Simulation summary

1T-ZrSe<sub>2</sub>
functional: r2SCAN
ΔH<sub>f</sub>: -1.58 eV/atom

Mg1 N3 Sr1 V1 (P2<sub>1</sub>, monoclinic)
functional: r2SCAN
ΔH<sub>f</sub>: -1.23 eV/atom

Au2 Dy1 Ga1 (P2<sub>1</sub>/c, monoclinic)
functional: PBE
ΔH<sub>f</sub>: -0.70 eV/atom

I6 Li2 Tc1 (P-31m, trigonal)
functional: r²SCAN+rVV10
ΔH<sub>f</sub>: -0.74 eV/atom

Li7 Si2 (P-3m1, trigonal)
functional: HSE06
ΔH<sub>f</sub>: -0.23 eV/atom

H4 Na1 Rh1 (Cmcm, orthorhombic)
functional: r2SCAN
ΔH<sub>f</sub>: -0.24 eV/atom

LiIrB (Fddd)
functional: PBE
ΔH<sub>f</sub>: -0.45 eV/atom

Cl1 N15 O49 Zn8 (R3, rhombohedral)
functional: r²SCAN+rVV10
ΔH<sub>f</sub>: -0.59 eV/atom

Ag1 F5 Fe2 O1 (Pmma, orthorhombic)
functional: r²SCAN+U
ΔH<sub>f</sub>: -2.13 eV/atom

Ba3 O5 Si1 (I4/mcm, tetragonal)
functional: r2SCAN
ΔH<sub>f</sub>: -3.16 eV/atom

Cr1 Li2 Mn1 O4 (P-1, triclinic)
functional: r²SCAN+U
ΔH<sub>f</sub>: -2.27 eV/atom

Cr1 S2 Sc1 (P-3m1, trigonal)
functional: r2SCAN
ΔH<sub>f</sub>: -1.50 eV/atom

Li3Sr2MnN4 (C2/c)
functional: r2SCAN
ΔH<sub>f</sub>: -0.79 eV/atom

MgZnTi2O6 (R3)
functional: r2SCAN
ΔH<sub>f</sub>: -2.95 eV/atom

Bi1 Se4 Tl2 Y1 (C2/c, monoclinic)
functional: r²SCAN+rVV10
ΔH<sub>f</sub>: -1.05 eV/atom

Br1 Co1 I1 (P3m1, trigonal)
functional: r²SCAN+U+rVV10
ΔH<sub>f</sub>: -0.45 eV/atom